Computed values

crystal & space group & system & method & share of one kind of magnetic ion in the states at the poorer edge of the gap by DMFT [%] \\
\hline
V$_{10}$Si$_3$O$_{16}$ & R$\bar{3}$m & double counting: following, bands: r2scan, kelvin: 600 & r2SCAN+DMFT at 600 K & 92 \\
bixbyite Ni$_2$O$_3$ & - & double counting: following, bands: r2scan, kelvin: 600 & r2SCAN+DMFT at 600 K & 0.00 \\